DFT results

| compound | symmetry | theory | result |
|---|---|---|---|
| Ba7Rh(BO3)6 | R-3 | DFT-r2SCAN | mean Bader basin volume V_Bader of Ba 24.0 Å³; mean Bader basin volume V_Bader of Rh 11.5 Å³; mean Bader basin volume V_Bader of B 1.7 Å³; mean Bader basin volume V_Bader of O 15.5 Å³ |
| LiBa2IO6 | Fm-3m | DFT-r2SCAN | mean Bader basin volume V_Bader of Li 3.4 Å³; mean Bader basin volume V_Bader of Ba 21.9 Å³; mean Bader basin volume V_Bader of I 8.2 Å³; mean Bader basin volume V_Bader of O 13.7 Å³ |
| K3TiCl6 | P21/c | r2SCAN+U+rVV10 | mean Bader basin volume V_Bader of K 21.0 Å³; mean Bader basin volume V_Bader of Ti 9.5 Å³; mean Bader basin volume V_Bader of Cl 31.9 Å³ |
| BaFeF6 | I4/mmm | r2SCAN+U | mean Bader basin volume V_Bader of Ba 26.5 Å³; mean Bader basin volume V_Bader of Fe 6.3 Å³; mean Bader basin volume V_Bader of F 16.7 Å³ |
| Sr₂Sn | #62 | DFT-r2SCAN | mean Bader basin volume V_Bader of Sr 24.3 Å³; mean Bader basin volume V_Bader of Sn 66.2 Å³ |
| CsK₂NbO₄ | #121 | DFT-r2SCAN | mean Bader basin volume V_Bader of Cs 36.6 Å³; mean Bader basin volume V_Bader of K 20.8 Å³; mean Bader basin volume V_Bader of Nb 12.2 Å³; mean Bader basin volume V_Bader of O 20.4 Å³ |
| Sr₃Pd | #62 | DFT-r2SCAN | mean Bader basin volume V_Bader of Sr 33.7 Å³; mean Bader basin volume V_Bader of Pd 56.6 Å³ |
| SrInBi | #62 | r2SCAN+rVV10 | mean Bader basin volume V_Bader of Sr 22.2 Å³; mean Bader basin volume V_Bader of In 31.5 Å³; mean Bader basin volume V_Bader of Bi 50.2 Å³ |